First-principles data

crystal  case  functional  remark  BDE(0 K) [eV]
gas-phase dissociation PhCF3 → C7H4F3 (SMILES FC(F)(F)c1[c]cccc1) + H  parent molecule: trifluoromethylbenzene  ωB97M-V//ωB97X-D3(BJ)  not checked against measurements  4.89
dissociation of TaHF into TaH and F in the gas phase  -  CCSD(T)//ωB97X-D3(BJ)  not checked against measurements; includes a large, rough spin-orbit shift; a ground state's spin is unsure  6.29
the gas-phase dissociation Mo(iPrCp)2H2 → Mo(iPrCp)H2 + iPrCp  -  B2GP-PLYP-D3(BJ)//ωB97X-D3(BJ)  not checked against measurements  5.54
the gas-phase dissociation GaMeEt → GaEt + CH3  -  CCSD(T)//ωB97X-D3(BJ)  not checked against measurements  1.41